{"compound": "SrAl₂S₄", "space_group": "I422", "method": "GGA-PBEsol", "volume per atom [Å³/atom]": 22.8}
{"compound": "TaNbB3", "space_group": "Amm2", "system": "+1.5% uniaxial strain along [010]", "method": "r²SCAN", "volume per atom [Å³/atom]": 10.1}
{"compound": "SrAuTeF", "space_group": "P4/nmm", "method": "PBEsol+D3", "volume per atom [Å³/atom]": 21.0}
{"compound": "Nb₃Pd₂", "space_group": "I4/mmm", "method": "PET-OMAD-S (machine-learned potential)", "volume per atom [Å³/atom]": 16.1}